Calculated properties

## CsKNa2I4 in P2/m, #10
r²SCAN+SOC results
valence-band spin splitting Δv: 0.00 meV
spin-splitting parameter α of the valence band: 0.00 eV Å
conduction-band spin splitting: 0.00 meV
linear spin-splitting coefficient of the conduction band: 0.00 eV Å

## Ra2NCl in R-3m
r²SCAN+SOC results
valence-band spin splitting Δv: 0.00 meV
spin-splitting parameter α of the valence band: 0.00 eV Å
conduction-band spin splitting: 0.00 meV
linear spin-splitting coefficient of the conduction band: 0.00 eV Å

## Rb2KMg2F7 in I4/mmm, #139
r²SCAN+SOC results
valence-band spin splitting Δv: 0.00 meV
spin-splitting parameter α of the valence band: 0.00 eV Å
conduction-band spin splitting: 0.00 meV
linear spin-splitting coefficient of the conduction band: 0.00 eV Å

## Ba4Ti3O10 in I4/mmm, #139
r²SCAN+SOC results
valence-band spin splitting Δv: 0.00 meV
spin-splitting parameter α of the valence band: 0.00 eV Å
conduction-band spin splitting: 0.00 meV
linear spin-splitting coefficient of the conduction band: 0.00 eV Å

## CsBr3 in Pnma
r²SCAN+SOC results
valence-band spin splitting Δv: 0.00 meV
spin-splitting parameter α of the valence band: 0.00 eV Å
conduction-band spin splitting: 0.00 meV
linear spin-splitting coefficient of the conduction band: 0.00 eV Å

## Sr4Ti5Si4O22 in C2/m, #12
r²SCAN+SOC results
valence-band spin splitting Δv: 0.00 meV
spin-splitting parameter α of the valence band: 0.00 eV Å
conduction-band spin splitting: 0.00 meV
linear spin-splitting coefficient of the conduction band: 0.00 eV Å

## BeGeCl4 in Cmcm, #63
r²SCAN+SOC results
valence-band spin splitting Δv: 0.00 meV
spin-splitting parameter α of the valence band: 0.00 eV Å
conduction-band spin splitting: 0.00 meV
linear spin-splitting coefficient of the conduction band: 0.00 eV Å

## Fr2PdS2 in Immm, #71
r²SCAN+SOC results
valence-band spin splitting Δv: 0.00 meV
spin-splitting parameter α of the valence band: 0.00 eV Å
conduction-band spin splitting: 0.00 meV
linear spin-splitting coefficient of the conduction band: 0.00 eV Å

## Ag2BiAlSe4 in Pmn21, #31
r²SCAN+SOC results
valence-band spin splitting Δv: 52 meV
spin-splitting parameter α of the valence band: 1.1 eV Å
conduction-band spin splitting: 63 meV

## C2H10GaN in C2/c, #15
r²SCAN+SOC results
valence-band spin splitting Δv: 0.00 meV
spin-splitting parameter α of the valence band: 0.00 eV Å
conduction-band spin splitting: 0.00 meV
linear spin-splitting coefficient of the conduction band: 0.00 eV Å

## NaSrRhH6 in F-43m, #216
r²SCAN+SOC results
valence-band spin splitting Δv: 6 meV
conduction-band spin splitting: 0.00 meV

## CuTiPS5 in P-1
r²SCAN+SOC results
valence-band spin splitting Δv: 0.00 meV
spin-splitting parameter α of the valence band: 0.00 eV Å
conduction-band spin splitting: 0.00 meV
linear spin-splitting coefficient of the conduction band: 0.00 eV Å

## Li6VO5Cl in F-43m
r²SCAN+SOC results
valence-band spin splitting Δv: 9 meV
conduction-band spin splitting: 0.00 meV

## ZnO in P3m1
r²SCAN+SOC results
valence-band spin splitting Δv: 0.00 meV
conduction-band spin splitting: 0.00 meV

## CuAuAl2Te4 in Pmn21, #31
r²SCAN+SOC results
valence-band spin splitting Δv: 0.00 meV
spin-splitting parameter α of the valence band: 0.06 eV Å
conduction-band spin splitting: 0.00 meV
linear spin-splitting coefficient of the conduction band: 0.19 eV Å

## Na2Al2SiS6 in Cc, #9
r²SCAN+SOC results
valence-band spin splitting Δv: 1 meV
conduction-band spin splitting: 0.00 meV